HSE predicts that La on Zr's site next to Y on Zr's site in monoclinic ZrO2 (space group P21/c) (charge -1, spin 1/2, about C1 symmetry, nucleus: O with 1 O at 2.14 Å, 3 Zr at 2.21 to 2.25 Å and 1 Y at 2.48 Å, 2.14 Å from the atom with the most spin) (remark: this charge is never the stable one) has a ¹⁷O A-tensor eigenvalue of smallest magnitude of -3.40 MHz, an intermediate-magnitude principal value of the ¹⁷O hyperfine tensor of -3.60 MHz, a ¹⁷O principal hyperfine coupling constant (largest in magnitude) of -198 MHz and a core-polarization contribution to the ¹⁷O isotropic hyperfine coupling constant of 55.8 MHz.